hexagonal-diamond germanium, shear strain of +2.4% between the [11-20] and [0001] directions by AM05 => elastic strain energy 1.597 meV/atom, shear stress 0.870 GPa
AgTlTe (space group Pnma), +1.6% (001) biaxial strain by PET-OMAD-S (machine-learned potential) => elastic strain energy 0.896 meV/atom, average in-plane normal stress (+ tensile, − compressive) 0.088 GPa